Simulation summary

[GGA-PBEsol] VMo (Fd-3m), (111) surface, 10.5 Å film: work function = 3.88 eV
[HSE] CoFe5Mn2 (No. 107), (100)-oriented surface, 5.9 Å film (remark: doubtful): work function = 4.62 eV